Calculated properties

According to r2SCAN+rVV10, the reaction O-[C3H9Si]* + Ru(EtCp)2 → O-Ru(EtCp)* + [C3H9Si]EtCp (Ru(EtCp)2 = bis(ethylcyclopentadienyl)ruthenium) at a full inhibitor layer of (dimethylamino)trimethylsilane (bound by SiMe3(NMe2) + H* → SiC3H9* + C2H7N; 3.4 per nm²), less one molecule per cell, on amorphous TiO2 with 4.1 OH/nm² (1.46 nm² cell) (remark: one patch of a glass that a learned potential made) has a reacting Si-C distance at the transition state of 2.13 Å, a reacting Ru-O distance at the transition state of 2.57 Å, a reacting Si-O distance at the transition state of 1.90 Å, a reacting Ru-C distance at the transition state (shortest of 5) of 2.16 Å and a reacting Ru-C distance at the transition state (longest of 5) of 2.55 Å.
At the r2SCAN+rVV10 level, the reaction O-[C4H12NSi]* + AlMe3 → O-AlMe2* + [C4H12NSi]Me (AlMe3 = trimethylaluminium) at a full inhibitor layer of bis(dimethylamino)dimethylsilane (bound by SiMe2(NMe2)2 + H* → SiC4H12N* + C2H7N; 2.1 per nm²) on amorphous SiO2 with 4.1 OH/nm² (1.45 nm² cell) (remark: one patch of a glass that a learned potential made; the slab has a lower form) shows a reacting Si-C distance at the transition state of 1.97 Å, a reacting Al-O distance at the transition state of 2.46 Å, a reacting Si-O distance at the transition state of 1.88 Å and a reacting Al-C distance at the transition state of 2.40 Å.